Simulation summary

formula  space group  case  functional  remark  energy of substitution [eV]
Ni2SrGe  P6_3/mmc  Ag on the Ni site, 1 in 16  r2SCAN  -  0.74
Ga2InP3  Pm  Te on the P site (site 6 of 6), 1 in 12  MACE-MPA-0 (machine-learned potential)  -  0.33
LaCoGa6  P4/mmm  Al substituting for Ga (next to 2 Co and 3 Ga), 1 in 24  r2SCAN  -  -0.19
Hg3Se2Te  Pmm2  Al on the Hg site (site 4 of 4), 1 in 12  PBEsol  doubtful  -0.87
IrAgCu6  P4/mmm  Cd substituting for Ag, 1 in 4  HSE06  -  -0.29
La4Rh  I41/amd  Sr substituting for La, 1 in 24  PET-OMat-S (machine-learned potential)  -  0.39
MgZr3N4  I4/mmm  As substituting for N (next to 2 Mg and 4 Zr), 1 in 20  r2SCAN  -  4.40
Sc3SnO  C2/m  Bi substituting for Sn, 1 in 6  WC  doubtful: it includes the strain energy of another functional's geometry  0.78
1T-niobium disulphide  -  Se on the S site, 1 in 18  OFR2  doubtful: it includes the strain energy of another functional's geometry  0.39
Cu7Co  P2/m  Ni on the Cu site (site 4 of 5), 1 in 28  PBEsol  -  -0.03
TlNa2As  P2_1/m  Li on the Na site (next to 4 As, 5 Na and 3 Tl), 1 in 24  LDA  doubtful: it includes the strain energy of another functional's geometry  -0.23
Ga3Al5P2As6  R3m  Mg substituting for Al (site 4 of 5), 1 in 15  HSE06  doubtful: it includes the strain energy of another functional's geometry  1.27
GaZn2Ir4Mg  P4/mmm  Ge on the Ga site, 1 in 4  r2SCAN  -  -0.02
Al5NiY  P4/mmm  Hf on the Y site, 1 in 4  r2SCAN+SOC  -  0.18
CoTiSi  P-62m  Bi on the Co site, 1 in 9  mBEEF  doubtful: it includes the strain energy of another functional's geometry  3.76
high-pressure clinoenstatite (MgSiO3)  C2/c  As substituting for Si, 1 in 8  r2SCAN  -  6.64
LaTaO4 (lanthanum tantalate)  Cmc2_1  Cd on the Ta site, 1 in 4  HSE06  -  12.89
AlGa4Fe  I4/mcm  Ge on the Al site, 1 in 4  PET-OMat-S (machine-learned potential)  -  0.39
Sc2Se3 (scandium(III) selenide)  C2/m  I on the Se site (site 1 of 2), 1 in 18  PET-OMAD-S (machine-learned potential)  -  0.56
PbCaBa  Pnma  Bi on the Pb site, 1 in 8  r2SCAN  -  -0.43
ilmenite-type zinc metagermanate  -  Ta on the Zn site, 1 in 8  MACE-MPA-0 (machine-learned potential)  -  -0.83
GeSi3C3Sn  C2  N on the C site (site 4 of 4), 1 in 12  r2SCAN+rVV10  -  -0.11
TaTi3C2As2  P3m1  B on the C site (next to 6 Ti), 1 in 8  PBEsol  -  0.90
Zn4S3Se  Cm  I on the S site (site 1 of 6), 1 in 12  r2SCAN  -  2.75